Computed values

When monoclinic PbHgSeS (Pm) is calculated with r2SCAN, the enthalpy of mixing ΔH$_{mix}$ from the P3m1 end members PbHgS$_{2}$ and PbHgSe$_{2}$ is 4.143 meV/atom.